We ran r2SCAN + a Boltzmann size-effect model on tetragonal calcium nickel phosphide (CaNi2P2) in I4/mmm, tetragonal (monocrystalline with (100) top facet, current flow in the plane of that facet and normal to [010], zero surface specularity) (remark: not checked against measurements; its bulk resistivity comes from a calculation that missed its lab check) and found that its ρ(295 K) of a square wire, w = h = 5 nm is 27.1 uOhm cm, its ρ(295 K) of a square wire, w = h = 10 nm is 18.0 uOhm cm and its ρ(295 K) of a square wire, w = h = 20 nm is 13.4 uOhm cm.